First-principles data

r2SCAN meta-GGA run on beta-V₂O(PO₄) [I4₁/amd, tetragonal] finished: calculated density = 3.94 g cm⁻³, decomposition energy ΔE_d (compound minus competing phases) = -12 meV/atom, cohesive energy of the solid = 5.91 eV/atom, DOS at E_F = 0.13 per eV per atom
r2SCAN meta-GGA run on Ag(BF₄)F [P4/n, tetragonal] finished: calculated density = 4.01 g cm⁻³, decomposition energy ΔE_d (compound minus competing phases) = -43 meV/atom, cohesive energy of the solid = 4.25 eV/atom